[r²SCAN+SOC] BaAuSi in P63/mmc: mean density of states in a window of roughly ±0.2 eV centred on EF = 0.700 states/eV per atom